First-principles data

gas-phase dissociation Mo(CO)5(NMe3) → Mo(CO)4(NMe3) + CO by B2GP-PLYP-D3(BJ)//ωB97X-D3(BJ) (remark: not checked against measurements) => bond dissociation energy D_0 1.56 eV
the gas-phase dissociation NbCl4(NHtBu) → NbCl4 + NHtBu by PBE0-D3(BJ)//ωB97X-D3(BJ) (remark: not checked against measurements) => bond dissociation energy D_0 2.60 eV